Computed values

alpha-PbO2-type SnO2 (Pbcn), -4.5% equibiaxial strain in (100), other strain components zero
functional: r²SCAN
orientationally averaged effective hole mass (harmonic average): 1.565 m_0
median optical excitation energy: 10.90 eV
strain energy: 72.70 meV/atom
average of the two in-plane principal stresses (tension taken as positive): -22.67 GPa